HSE06 predicts that Cu2CdSnTeS3 (Cm, #8) (remark: doubtful: it includes the strain energy of another functional's geometry) has a ΔH_mix relative to Cu2CdSnTe4 (I-42m) and Cu2CdSnS4 (I-42m) of 29.07 meV per atom.
PET-OMAD-S (machine-learned potential) gives Cu2CdSnTe2S2 (Fmm2, #42) a ΔH_mix relative to Cu2CdSnTe4 (I-42m) and Cu2CdSnS4 (I-42m) of 36.11 meV per atom.